Calculated properties

r2SCAN+rVV10 gives a surface W atom (bonded to 10 W, and to O of the adsorbate; 0.2 Å above the adsorbate-free surface's top heavy atom) beside intact adsorbed benzaldehyde on bare W(110) (coverage 0.88 per nm²) a shortest W–W bond of 2.71 Å, a d_max(W–W) of 3.26 Å and a d(W–O_ads) of 1.97 Å.